With r²SCAN shifted to the HSE06 gap, we obtain for monoclinic CsSbO2 (C2/c, no. 15) a direct optical absorption onset E_onset at 1 μm⁻¹ of 3.47 eV, a calculated onset energy in excess of the band gap Eg of 0.05 eV, a direct optical absorption onset E_onset at 10 μm⁻¹ of 4.49 eV, a direct-transition absorption coefficient α(589 nm) of 0.00 per μm and an ideal PCE at 0.5 μm absorber thickness (direct transitions only) of 1.2 %.
Calculations on orthorhombic cadmium orthogermanate (Fddd, no. 70) with r²SCAN shifted to the HSE06 gap yield a direct optical absorption onset E_onset at 1 μm⁻¹ of 3.17 eV, a calculated onset energy in excess of the band gap Eg of 0.49 eV, a direct optical absorption onset E_onset at 10 μm⁻¹ of 3.99 eV, a direct-transition absorption coefficient α(589 nm) of 0.00 per μm and an ideal PCE at 0.5 μm absorber thickness (direct transitions only) of 2.9 %.
With r²SCAN+U shifted to the HSE06 gap, we obtain for CoInGa2O6 (C2/c) a direct optical absorption onset E_onset at 1 μm⁻¹ of 3.26 eV, a calculated onset energy in excess of the band gap Eg of 0.08 eV, a direct optical absorption onset E_onset at 10 μm⁻¹ of 3.33 eV, a direct-transition absorption coefficient α(589 nm) of 0.00 per μm and an ideal PCE at 0.5 μm absorber thickness (direct transitions only) of 2.5 %.
Calculations on Na3Tm2ScO6 (C2/m) with r²SCAN shifted to the HSE06 gap (remark: 4f levels left out) yield a direct optical absorption onset E_onset at 1 μm⁻¹ of 6.30 eV, a calculated onset energy in excess of the band gap Eg of 0.16 eV, a direct optical absorption onset E_onset at 10 μm⁻¹ of 6.51 eV, a direct-transition absorption coefficient α(589 nm) of 0.00 per μm and an ideal PCE at 0.5 μm absorber thickness (direct transitions only) of 0.0 %.
Calculations on rhombohedral InPb2LiBr6 (R3, no. 146) with r²SCAN+rVV10 shifted to the HSE06 gap yield a direct optical absorption onset E_onset at 1 μm⁻¹ of 3.15 eV, a calculated onset energy in excess of the band gap Eg of 0.24 eV, a direct optical absorption onset E_onset at 10 μm⁻¹ of 3.81 eV, a direct-transition absorption coefficient α(589 nm) of 0.00 per μm and an ideal PCE at 0.5 μm absorber thickness (direct transitions only) of 2.8 %.
Calculations on monoclinic VZnBaF7 (P21/c, no. 14) with r²SCAN+U shifted to the HSE06 gap yield a direct optical absorption onset E_onset at 1 μm⁻¹ of 5.59 eV, a calculated onset energy in excess of the band gap Eg of 1.98 eV, a direct optical absorption onset E_onset at 10 μm⁻¹ of 7.68 eV, a direct-transition absorption coefficient α(589 nm) of 0.00 per μm and an ideal PCE at 0.5 μm absorber thickness (direct transitions only) of 0.2 %.
Calculations on trigonal TiBaTeO6 (P312, no. 149) with r²SCAN shifted to the HSE06 gap yield a direct optical absorption onset E_onset at 1 μm⁻¹ of 4.83 eV, a calculated onset energy in excess of the band gap Eg of 0.67 eV, a direct optical absorption onset E_onset at 10 μm⁻¹ of 5.18 eV, a direct-transition absorption coefficient α(589 nm) of 0.00 per μm and an ideal PCE at 0.5 μm absorber thickness (direct transitions only) of 0.0 %.
With r²SCAN+rVV10 shifted to the HSE06 gap, we obtain for orthorhombic In2MgBr3Cl (Immm, no. 71) a direct optical absorption onset E_onset at 1 μm⁻¹ of 3.29 eV, a calculated onset energy in excess of the band gap Eg of 0.00 eV, a direct optical absorption onset E_onset at 10 μm⁻¹ of 4.09 eV, a direct-transition absorption coefficient α(589 nm) of 0.00 per μm and an ideal PCE at 0.5 μm absorber thickness (direct transitions only) of 2.3 %.
Calculations on monoclinic Sn2CeNaBr8 (P2/m, no. 10) with r²SCAN+U shifted to the HSE06 gap yield a direct optical absorption onset E_onset at 1 μm⁻¹ of 3.78 eV, a calculated onset energy in excess of the band gap Eg of 0.41 eV, a direct optical absorption onset E_onset at 10 μm⁻¹ of 4.54 eV, a direct-transition absorption coefficient α(589 nm) of 0.00 per μm and an ideal PCE at 0.5 μm absorber thickness (direct transitions only) of 0.4 %.
With r²SCAN shifted to the HSE06 gap, we obtain for orthorhombic La4O4SeS2 (Amm2, no. 38) a direct optical absorption onset E_onset at 1 μm⁻¹ of 3.38 eV, a calculated onset energy in excess of the band gap Eg of 0.22 eV, a direct optical absorption onset E_onset at 10 μm⁻¹ of 3.47 eV, a direct-transition absorption coefficient α(589 nm) of 0.00 per μm and an ideal PCE at 0.5 μm absorber thickness (direct transitions only) of 1.7 %.
With r²SCAN+rVV10 shifted to the HSE06 gap, we obtain for C10H8Cl2N2S2Sn (C2/c) a direct optical absorption onset E_onset at 1 μm⁻¹ of 3.61 eV, a calculated onset energy in excess of the band gap Eg of 0.15 eV, a direct optical absorption onset E_onset at 10 μm⁻¹ of 3.94 eV, a direct-transition absorption coefficient α(589 nm) of 0.00 per μm and an ideal PCE at 0.5 μm absorber thickness (direct transitions only) of 0.9 %.
Calculations on rhombohedral RhLi3F6 (R-3, no. 148) with r²SCAN shifted to the HSE06 gap yield a direct optical absorption onset E_onset at 1 μm⁻¹ of 4.76 eV, a calculated onset energy in excess of the band gap Eg of 0.08 eV, a direct optical absorption onset E_onset at 10 μm⁻¹ of 7.82 eV, a direct-transition absorption coefficient α(589 nm) of 0.00 per μm and an ideal PCE at 0.5 μm absorber thickness (direct transitions only) of 0.0 %.
Calculations on trigonal Pu2NaRb3O9 (P-3m1, no. 164) with r²SCAN shifted to the HSE06 gap yield a direct optical absorption onset E_onset at 1 μm⁻¹ of 2.84 eV, a calculated onset energy in excess of the band gap Eg of 0.04 eV, a direct optical absorption onset E_onset at 10 μm⁻¹ of 3.13 eV, a direct-transition absorption coefficient α(589 nm) of 0.00 per μm and an ideal PCE at 0.5 μm absorber thickness (direct transitions only) of 6.4 %.
With r²SCAN+U shifted to the HSE06 gap, we obtain for triclinic CrIn2F6 (P-1, no. 2) a direct optical absorption onset E_onset at 1 μm⁻¹ of 2.93 eV, a calculated onset energy in excess of the band gap Eg of 0.09 eV, a direct optical absorption onset E_onset at 10 μm⁻¹ of 4.91 eV, a direct-transition absorption coefficient α(589 nm) of 0.00 per μm and an ideal PCE at 0.5 μm absorber thickness (direct transitions only) of 5.2 %.
With r²SCAN shifted to the HSE06 gap, we obtain for Zr2ON2 (P1) a direct optical absorption onset E_onset at 1 μm⁻¹ of 3.33 eV, a calculated onset energy in excess of the band gap Eg of 0.54 eV, a direct optical absorption onset E_onset at 10 μm⁻¹ of 3.90 eV, a direct-transition absorption coefficient α(589 nm) of 0.00 per μm and an ideal PCE at 0.5 μm absorber thickness (direct transitions only) of 2.7 %.
Calculations on monoclinic InLi4SbO6 (C2, no. 5) with r²SCAN shifted to the HSE06 gap yield a direct optical absorption onset E_onset at 1 μm⁻¹ of 5.26 eV, a calculated onset energy in excess of the band gap Eg of 0.41 eV, a direct optical absorption onset E_onset at 10 μm⁻¹ of 5.78 eV, a direct-transition absorption coefficient α(589 nm) of 0.00 per μm and an ideal PCE at 0.5 μm absorber thickness (direct transitions only) of 0.0 %.
With r²SCAN shifted to the HSE06 gap, we obtain for monoclinic Li5SiN3 (C2/c, no. 15) a direct optical absorption onset E_onset at 1 μm⁻¹ of 4.17 eV, a calculated onset energy in excess of the band gap Eg of 0.54 eV, a direct optical absorption onset E_onset at 10 μm⁻¹ of 5.11 eV, a direct-transition absorption coefficient α(589 nm) of 0.00 per μm and an ideal PCE at 0.5 μm absorber thickness (direct transitions only) of 0.1 %.
With r²SCAN shifted to the HSE06 gap, we obtain for defect chalcopyrite zinc thiogallate a direct optical absorption onset E_onset at 1 μm⁻¹ of 3.57 eV, a calculated onset energy in excess of the band gap Eg of 0.02 eV, a direct optical absorption onset E_onset at 10 μm⁻¹ of 4.34 eV, a direct-transition absorption coefficient α(589 nm) of 0.00 per μm and an ideal PCE at 0.5 μm absorber thickness (direct transitions only) of 1.0 %.
Calculations on triclinic C32H24Br4N8O10Zn (P-1, no. 2) with r²SCAN+rVV10 shifted to the HSE06 gap yield a direct optical absorption onset E_onset at 1 μm⁻¹ of 3.76 eV, a calculated onset energy in excess of the band gap Eg of 0.50 eV, a direct optical absorption onset E_onset at 10 μm⁻¹ of 3.83 eV, a direct-transition absorption coefficient α(589 nm) of 0.00 per μm and an ideal PCE at 0.5 μm absorber thickness (direct transitions only) of 1.3 %.
Calculations on tetragonal URb3F8 (I4/mmm, no. 139) with r²SCAN+U shifted to the HSE06 gap yield a direct optical absorption onset E_onset at 1 μm⁻¹ of 5.69 eV, a calculated onset energy in excess of the band gap Eg of 2.29 eV, a direct optical absorption onset E_onset at 10 μm⁻¹ of 5.73 eV, a direct-transition absorption coefficient α(589 nm) of 0.00 per μm and an ideal PCE at 0.5 μm absorber thickness (direct transitions only) of 0.0 %.
With r²SCAN shifted to the HSE06 gap, we obtain for monoclinic ZnAl2Se4O12 (Pc, no. 7) a direct optical absorption onset E_onset at 1 μm⁻¹ of 5.52 eV, a calculated onset energy in excess of the band gap Eg of 0.08 eV, a direct optical absorption onset E_onset at 10 μm⁻¹ of 5.98 eV, a direct-transition absorption coefficient α(589 nm) of 0.00 per μm and an ideal PCE at 0.5 μm absorber thickness (direct transitions only) of 0.0 %.
Calculations on hexagonal Cs3B6H12S4Br (P63mc, no. 186) with r²SCAN shifted to the HSE06 gap yield a direct optical absorption onset E_onset at 1 μm⁻¹ of 6.08 eV, a calculated onset energy in excess of the band gap Eg of 0.06 eV, a direct optical absorption onset E_onset at 10 μm⁻¹ of 6.20 eV, a direct-transition absorption coefficient α(589 nm) of 0.00 per μm and an ideal PCE at 0.5 μm absorber thickness (direct transitions only) of 0.0 %.
With r²SCAN+U shifted to the HSE06 gap, we obtain for monoclinic Ca3YMn3O15B4 (Pm, no. 6) a direct optical absorption onset E_onset at 1 μm⁻¹ of 3.37 eV, a calculated onset energy in excess of the band gap Eg of 0.22 eV, a direct optical absorption onset E_onset at 10 μm⁻¹ of 4.94 eV, a direct-transition absorption coefficient α(589 nm) of 0.00 per μm and an ideal PCE at 0.5 μm absorber thickness (direct transitions only) of 1.8 %.
With r²SCAN shifted to the HSE06 gap + SOC, we obtain for rhombohedral FrIF2 (R-3m, no. 166) a direct optical absorption onset E_onset at 1 μm⁻¹ of 5.71 eV, a calculated onset energy in excess of the band gap Eg of 2.04 eV, a direct optical absorption onset E_onset at 10 μm⁻¹ of 6.60 eV, a direct-transition absorption coefficient α(589 nm) of 0.00 per μm and an ideal PCE at 0.5 μm absorber thickness (direct transitions only) of 0.0 %.
With r²SCAN+U+rVV10 shifted to the HSE06 gap, we obtain for trigonal MnPbSrBr6 (P-31c, no. 163) a direct optical absorption onset E_onset at 1 μm⁻¹ of 4.14 eV, a calculated onset energy in excess of the band gap Eg of 0.08 eV, a direct optical absorption onset E_onset at 10 μm⁻¹ of 4.46 eV, a direct-transition absorption coefficient α(589 nm) of 0.00 per μm and an ideal PCE at 0.5 μm absorber thickness (direct transitions only) of 0.0 %.
With r²SCAN+rVV10 shifted to the HSE06 gap, we obtain for triclinic C31H32BrN3O3 (P1, no. 1) a direct optical absorption onset E_onset at 1 μm⁻¹ of 3.93 eV, a calculated onset energy in excess of the band gap Eg of 0.01 eV, a direct optical absorption onset E_onset at 10 μm⁻¹ of 3.94 eV, a direct-transition absorption coefficient α(589 nm) of 0.00 per μm and an ideal PCE at 0.5 μm absorber thickness (direct transitions only) of 0.1 %.
Calculations on C17H10N4O5 (C2/c) with r²SCAN+rVV10 shifted to the HSE06 gap yield a direct optical absorption onset E_onset at 1 μm⁻¹ of 2.88 eV, a calculated onset energy in excess of the band gap Eg of 0.02 eV, a direct optical absorption onset E_onset at 10 μm⁻¹ of 2.93 eV, a direct-transition absorption coefficient α(589 nm) of 0.00 per μm and an ideal PCE at 0.5 μm absorber thickness (direct transitions only) of 5.5 %.
Calculations on monoclinic MgLiRbSe2 (C2/m, no. 12) with r²SCAN+rVV10 shifted to the HSE06 gap yield a direct optical absorption onset E_onset at 1 μm⁻¹ of 3.62 eV, a calculated onset energy in excess of the band gap Eg of 0.06 eV, a direct optical absorption onset E_onset at 10 μm⁻¹ of 4.63 eV, a direct-transition absorption coefficient α(589 nm) of 0.00 per μm and an ideal PCE at 0.5 μm absorber thickness (direct transitions only) of 0.8 %.
With r²SCAN+rVV10 shifted to the HSE06 gap, we obtain for C10H6CuN6O8 (P-1) a direct optical absorption onset E_onset at 1 μm⁻¹ of 4.09 eV, a calculated onset energy in excess of the band gap Eg of 0.40 eV, a direct optical absorption onset E_onset at 10 μm⁻¹ of 4.70 eV, a direct-transition absorption coefficient α(589 nm) of 0.00 per μm and an ideal PCE at 0.5 μm absorber thickness (direct transitions only) of 0.0 %.
With r²SCAN+rVV10 shifted to the HSE06 gap, we obtain for monoclinic Rb4HCl2F (P2/m, no. 10) a direct optical absorption onset E_onset at 1 μm⁻¹ of 5.26 eV, a calculated onset energy in excess of the band gap Eg of 0.22 eV, a direct optical absorption onset E_onset at 10 μm⁻¹ of 5.45 eV, a direct-transition absorption coefficient α(589 nm) of 0.00 per μm and an ideal PCE at 0.5 μm absorber thickness (direct transitions only) of 0.0 %.
With r²SCAN+U+rVV10 shifted to the HSE06 gap, we obtain for rhombohedral MnPbNa2Br6 (R3, no. 146) a direct optical absorption onset E_onset at 1 μm⁻¹ of 4.33 eV, a calculated onset energy in excess of the band gap Eg of 0.13 eV, a direct optical absorption onset E_onset at 10 μm⁻¹ of 4.53 eV, a direct-transition absorption coefficient α(589 nm) of 0.00 per μm and an ideal PCE at 0.5 μm absorber thickness (direct transitions only) of 0.0 %.
With r²SCAN shifted to the HSE06 gap, we obtain for monoclinic Ba2CaH6P4O16 (P21/c, no. 14) a direct optical absorption onset E_onset at 1 μm⁻¹ of 8.30 eV, a calculated onset energy in excess of the band gap Eg of 0.87 eV, a direct optical absorption onset E_onset at 10 μm⁻¹ of 8.80 eV, a direct-transition absorption coefficient α(589 nm) of 0.00 per μm and an ideal PCE at 0.5 μm absorber thickness (direct transitions only) of 0.0 %.